wurtzite GaN [#186], Li–Fe complex (LiGa–FeGa), charge -1, spin 3, about Cs symmetry, nucleus: N with 1 Fe at 1.88 Å, 2 Ga at 1.90 Å and 1 Li at 2.00 Å, 1.88 Å from the atom with the most spin | DD-PBE0 on HSE06 geometries (remark: a state with opposed spins is lower; not HSE06's ground state) | ¹⁴N isotropic hyperfine coupling constant 4.54 MHz | nitrogen-14 anisotropic hyperfine parameter (A∥ − a)/2 -0.81 MHz | ¹⁴N quadrupole coupling constant e²qQ/h -1.36 MHz | atomic spin population (Voronoi partitioning) 0.284 electrons
amorphous In-Ga-Zn oxide (In:Ga:Zn = 2:1:3), O atom (bonded to 1 Ga and 2 Zn at 1.78 to 1.97 Å), defect-free, quenched sample 7 | r2SCAN with semicore states (remark: such values missed their lab check; a learned potential made the glass) | C_Q (e²qQ/h) of ¹⁷O 5.20 MHz
SiCl4* on Si-terminated tetragonal WSi2(112) with O* preadsorbed at 2.4 nm⁻², 1.24 nm² cell | rev-vdW-DF2 (remark: the layer rearranges into a lower form than its reference) | longest Cl-Si bond length in the adsorbate 2.04 Å
bare monoclinic HfO2(-111), C atom (bonded to 3 H and C; one of 4 alike) of intact adsorbed Si(OEt)4, coverage 0.76 per nm² | r2SCAN on r2SCAN+rVV10 geometries | initial-state Bader charge of C (no core hole) 0.08 e | QTAIM charge of C in the presence of the core hole, including the hole's charge -1.13 e | core-hole-induced increase in the adsorbate's Bader electron count (overestimates CT) 0.10 | spread of initial-state C 1s binding-energy shifts over like sites (maximum minus minimum) 0.17 eV
amorphous InGaZnO4 (cooled at 3 K/ps), metal with a share of the trapped electrons at interstitial H (charge -1; with two electrons trapped on metals) | LAK on r2SCAN geometries (remark: such values missed their lab check, which had only other elements; a learned potential made the glass; most sites may ionize in a larger cell; some sites aren't minima in HSE06; most sites include a lasting rearrangement of the glass; most sites are probably less stable than at charge +1) | mean magnitude of the ¹¹⁵In quadrupolar coupling constant C_Q over the 7 sites coordinated by 5 O 224 MHz
wurtzite BeO, Mo diffusing interstitially, path: the lowest for long-range travel within one plane, charge +2 | PBEsol (remark: the supercell may bias an open shell's anisotropy; not checked against measurements) | ΔP_min, lowest principal value of the transition-state elastic dipole tensor less the orientational average of the ground-state one (P > 0 for expansion) -6.7 eV | intermediate principal component of the activation elastic dipole, saddle point minus orientation-averaged ground state (positive if it expands the crystal) -4.0 eV | ΔP_max, largest principal elastic dipole of the transition state after subtracting the orientation-averaged ground-state dipole (positive for dilatation of the crystal) 7.3 eV
non-crystalline In-Zn oxide of metal composition In:Zn = 1:1, O atom (bonded to 4 In; 3.45 Å from the defect) at an O vacancy with one H 4.1 Å away (charge -1; as H on metal; the missing O was bonded to 2 In and 2 Zn; the metals nearest to the vacant site are Zn at 1.6 Å, In at 1.8 Å, In at 2.5 Å, In at 3.1 Å and Zn at 3.3 Å) | r2SCAN (remark: such values missed their lab check; a learned potential made the glass; metals trap two of the electrons, and in HSE06 such forms are almost never as stable as charge +1) | C_Q (e²qQ/h) of ¹⁷O -3.00 MHz | quadrupole asymmetry parameter η 0.69
bulk ZrO2 [P21/c], etch reaction ZrO2(s) + 4 CH3SH(g) → Zr(SCH3)4(g) + 2 H2O(g) | HSE06-D3(BJ)//r2SCAN+rVV10 (remark: only r2SCAN+rVV10 has a lab check's verdict) | overall reaction energy per removed atom 3.40 eV
(101) face of α-cristobalite (SiO2) bearing 4.9 single silanols (≡Si–OH) per square nanometre, reaction O-SiH2Me* + H2O → O-SiHMe(OH)* + H2 (co-reactant's ligand exchange; following O-H* + SiH3Me → O-SiH2Me* + H2; the grafted Si is bonded to one O of the surface), 1.63 nm² cell | r2SCAN+rVV10 | vacuum-referenced highest occupied level of the unreacted slab -7.92 eV | lowest unoccupied orbital energy of the unreacted slab on the vacuum scale -1.47 eV | transition-state shift in the cell's outward dipole with respect to the surface before the reaction step 0.08 e Å
In substituting for Al near the a-Al2O3/a-InGa3Zn2O8 interface, 2.3 Å into the amorphous Al2O3 from interface 2, at a site bonded to 4 O | HISS (remark: one site in one model; shallow levels aren't counted) | lowest-formation-energy charge state with the Fermi level at the valence band edge of amorphous InGa3Zn2O8 2 e | q(E_F = E_CBM), a-InGa3Zn2O8 0.00 e
the reaction CNH2* → NH2* + C* on Al/Co-terminated CoAl(110) | optB88-vdW//rev-vdW-DF2 (remark: not checked against measurements) | energy change of the surface reaction, each species adsorbed on its own 0.18 eV
β-Ga2O3, O-site P (PO), on the 4i site with 3 Ga neighbours at a mean 1.87 Å | HSE06 (remark: the host's gap may be too narrow; not checked against measurements) | (+5/+1) level relative to the valence band maximum 2.33 eV | (+5/+1) level's depth below the conduction band minimum 1.87 eV
bilayer of MoSiGeN4 (N-Si-N-Mo-N-Ge-N from the bottom) in AbBcBbA CbBaBbC stacking, sites lettered from the bottom, anions in capitals | HSE06 on r2SCAN+rVV10 geometries (remark: not checked against measurements) | energy of the valence band top at the Gamma point measured from the vacuum level above -6.181 eV | share of the VBM partial charge density in layer 1 from the bottom 1 % | share of the VBM partial charge density in layer 2 from the bottom 99 % | E_C(K) − E_vac,top -4.811 eV | layer-projected weight of the conduction band minimum (CBM) on layer 1 from the bottom 100 % | layer-projected weight of the conduction band minimum (CBM) on layer 2 from the bottom 0.00 %
bare Ru(0001), band of the antisymmetric deformation of CH3 bonded to N (mixed with the umbrella of CH3 bonded to N; the lower in wavenumber of 2 such; 4 modes per cell) at the reacting site after the step Ta(NMe2)5 → Ta(NMe2)4* + NMe2*, 1.0 nm² cell | r2SCAN+rVV10 (remark: not checked against measurements; the product may have lower forms) | per-cell infrared absorption intensity for light polarized normal to the surface 0.2 km/mol
In impurity in the (111) Σ7 twist grain boundary of FCC Cu, most stable site, one solute atom per 1.16 nm² | r2SCAN | shortest In-Cu distance from the solute 2.45 Å | q_Bader of the In solute 0.44 e | indium solute atomic volume from Voronoi analysis 13.5 Å^3
Pt [#225], substrate-free layer, 1.13 nm thick, parallel to the (111) plane, 5 atomic layers, with 7.5 F atoms/nm² adsorbed in an ordered layer on the top face, 300 K, current along [10-1] | r2SCAN on rescaled PBEsol geometries (remark: not checked against measurements) | width-normalised Sharvin conductance G_Sh/W 21.3 G₀/nm | area-normalized ballistic conductance 1.45 ×10¹⁵ S/m² | bulk-normalized ballistic conductance per area 0.713 | conductivity relative to bulk at the same constant relaxation time 0.456 | fraction of the adsorbate-free film's ballistic conductance along the same lattice direction 0.777
amorphous In-Ga-Zn-O (In:Ga:Zn = 1:3:6), Ga atom (with a share of the trapped electrons; neighbours O at 1.92, 1.93 and 1.94 Å; nearest metal Zn at 2.41 Å; 3.89 Å from the defect) at an O vacancy holding one H (charge -1; as H on metal; the missing O was bonded to 1 Ga and 3 Zn; nearest metals Ga at 1.8 Å, Zn at 2.0 Å, Zn at 2.0 Å, Zn at 2.6 Å and In at 3.3 Å) | HSE06 on r2SCAN geometries (remark: such values missed their lab check; a learned potential made the glass; it may ionize in a larger cell; metals trap two of the electrons, and in HSE06 such forms are almost never as stable as charge +1; the sign means little, as η is near 1) | ⁷¹Ga quadrupolar coupling constant C_Q -20.6 MHz | quadrupole asymmetry parameter η 0.82
bare Ir(111) surface, band of the bend of CH bonded to two C and Ru (mixed with the C-C stretch of CH bonded to two C and Ru; the highest in wavenumber of 6 such; 2 modes per cell) at the reacting site after the step RuCp2 → Ru(C5H5)* + C5H5*, 1.0 nm² cell | PBEsol (remark: not checked against measurements; the product may have lower forms) | per-cell infrared absorption intensity for light polarized normal to the surface 0.0 km/mol
Al3GaP4 [#215], Ga-site Zr (ZrGa), an ordered alloy, with the pure elements as reservoirs | HSE06 (remark: a hybrid suits this metal reservoir poorly; not checked against measurements) | formation energy for E_F in the middle of the band gap 0.33 eV | most stable charge state with the Fermi level at midgap 1 e | formation energy in the +1 charge state with the Fermi level at the valence band maximum -0.83 eV | formation energy in the 0 charge state with the Fermi level at the valence band maximum 0.85 eV
bare α-Al2O3(0001), reaction Zr(NMe2)4 → Zr(NMe2)3* + NMe2* (dissociative adsorption), 1.37 nm² cell | r2SCAN+rVV10 | calculated thin-slab band gap including surface states before the reaction 5.36 eV
a parallel bilayer of H-WTe2 on SnS2 with its upper layer shifted 5/12 of the cell's long diagonal from AbC CaC stacking, sites lettered from the bottom, anions in capitals, strained to a common lattice, AbC AbA is at 1/3 | r2SCAN+rVV10 (remark: not checked against measurements; rough, as the gap is nearly or fully closed) | energy relative to AbC AbA stacking 7.60 meV per unit cell | interlayer gap Δz between the interfacial atomic planes 3.391 Å | electrostatic potential jump from the vacuum below to the vacuum above 165.6 mV
cubic AlAs, Al-site Cr (CrAl), charge -1, 4 unpaired electrons, no free-carrier scattering, 1e20 defects/cm³ | PBEsol (partly with r2SCAN force constants) + T-matrix and Boltzmann transport (remark: the same calculation in r2SCAN missed its lab check on dopants that give free carriers; the defect's scattering is probably a little low; leaves out scattering by the defect's spin or reorientation; from a small supercell, whose images affect the defect strongly; sensitive to a small gap between the defect's levels) | phonon thermal conductivity at 200 K 25.9 W/m-K | phonon thermal conductivity at 400 K 16.5 W/m-K | phonon thermal conductivity at 600 K 12.2 W/m-K
non-crystalline Ga-Zn oxide of metal composition Ga:Zn = 1:2, O atom (bonded to 1 Ga and 2 Zn; 3.89 Å from the defect) at an O vacancy holding two H (charge +2; as one H on metal and a hydroxyl; the missing O was bonded to 1 Ga and 3 Zn; nearest metals Ga at 1.7 Å, Zn at 2.1 Å, Zn at 2.3 Å, Zn at 2.9 Å and Ga at 3.4 Å) | LAK on r2SCAN geometries (remark: such values missed their lab check; a learned potential made the glass) | C_Q (e²qQ/h) of ¹⁷O 3.87 MHz
beta-Si3N4, Si-site vanadium, charge +1, no free-carrier scattering, averaged over directions | r2SCAN + T-matrix and Boltzmann transport (remark: this method missed its lab check on dopants that give free carriers; the defect's scattering is probably a little low; this method makes the pure crystal's conductivity far too high) | lattice heat conductivity for 1 × 10¹⁷ defects per cubic centimetre at 300 K 205 W/m-K | lattice thermal conductivity κ_L (300 K, 1e18 defects/cm³) 203 W/m-K | lattice thermal conductivity κ_l (300 K, 1e19 defects/cm³) 187 W/m-K | κ_ph (T = 300 K, N_def = 1 × 10²⁰ cm⁻³) 122 W/m-K | phonon heat conductivity for 1 × 10²¹ defects per cubic centimeter at 300 K 50.9 W/m-K
reactant complex of the gas-phase protolysis SiH2(N(CH3)2)(OH) + H2O → SiH(N(CH3)2)(OH)2 + H2, singlet | PW6B95-D3(BJ)//ωB97X-D3(BJ) (remark: not checked against measurements) | enthalpy change from the free reactants at 298 K -23.1 kJ/mol
fluorite CaF2, Ca-site Bi (BiCa) | DD-RSH-CAM (remark: spin-orbit coupling matters here, and is left out; the carriers may be the host's own; a charge may not be stable; the host's gap may be too wide) | (+3/+1) level relative to the valence band maximum 3.80 eV | (+3/+1) level's depth below the conduction band minimum 9.54 eV
an O vacancy with added N near the interface of amorphous SiO2 on amorphous InGaZnO4 (model 2), 1.3 Å into the amorphous InGaZnO4 from interface 2 | r2SCAN (remark: one site in one model; the glass itself may hold the carrier; the defect moves or rebonds away from this site; includes a wider rearrangement of the stack; the same calculation in HSE06 missed its lab check) | trap energy E_T − E_V for the +2/-1 transition, with respect to the a-InGaZnO4 valence band 1.14 eV
nitrided SiO2 on the (11-20) face of 4H-SiC, C atom (bonded to 4 Si at 1.83 to 1.91 Å; 2.2 Å from the defect's centre; 2.2 Å into the 4H-SiC from the interface) at interstitial H (charge -1; 3.7 Å into the 4H-SiC from the interface) in a stack | PBEsol ΔSCF on HSE06 geometries (remark: atoms' shifts narrowly missed their lab check; one small model of the interface) | C 1s binding energy shift with respect to the average in the interior of defect-free 4H-SiC -0.62 eV | initial-state C 1s CLS vs. the mean line of the defect-free 4H-SiC interior -0.76 eV | final-state contribution to the C 1s core-level shift relative to the mean line inside defect-free 4H-SiC 0.14 eV
near-interface Si-O bond in amorphous SiO2/β-Ga2O3(-201), 1.7 Å into the amorphous SiO2 from interface 1, total charge 0, reaction: Si-O + HF → Si-F + H-O | RPBE (remark: one path at one site in one model; the bonds that change differ from those named; an end point may not be fully relaxed; not checked against measurements) | E_FS − E(site⁰) − E(HF, gas) -0.22 eV
non-crystalline In-Ga oxide of metal composition In:Ga = 1:5, O atom (bonded to 1 In and 3 Ga; 3.75 Å from the defect) at an O vacancy holding one H (charge +1; as H on metal; the missing O was bonded to 1 In and 2 Ga; nearest metals Ga at 2.0 Å, In at 2.1 Å, Ga at 3.0 Å, Ga at 3.1 Å and Ga at 3.6 Å) | LAK on r2SCAN geometries (remark: such values missed their lab check; a learned potential made the glass) | C_Q (e²qQ/h) of ¹⁷O -2.23 MHz
non-crystalline In-Zn oxide of metal composition In:Zn = 1:3, Zn atom (with a share of the trapped electrons; neighbours O at 1.98, 2.03 and 2.08 Å; nearest metal Zn at 2.86 Å; 4.31 Å from the defect) at interstitial H (charge -1; as a hydroxyl; nearest metals In at 2.4 Å, In at 2.5 Å, Zn at 2.6 Å, Zn at 2.8 Å and In at 3.0 Å) | r2SCAN ΔSCF (remark: not checked against measurements; a learned potential made the glass; it may ionize in a larger cell; metals trap two of the electrons, and in HSE06 such forms are almost never as stable as charge +1; without the cell's charged background, about 0.2 eV higher per unit of positive charge) | ΔE_B(Zn 2p) with respect to the pristine-film Zn average -0.19 eV
Fe6 cluster on Rh(111), lowest form found, unreacted with the surface | r2SCAN+rVV10 (remark: this method missed its lab check; the slab's magnetism may be an artefact) | average adatom–adatom binding energy per atom of the cluster, isolated-adatom reference (positive = attractive) 0.28 eV | formation energy per atom with respect to bulk metal 0.33 eV | energy released per atom on forming the adsorbed cluster from free gas-phase atoms (positive if exothermic) 4.56 eV | fragmentation energy into adsorbed clusters of 4 and 2 atoms 0.70 eV | fragmentation energy into adsorbed clusters of 3 and 3 atoms 0.70 eV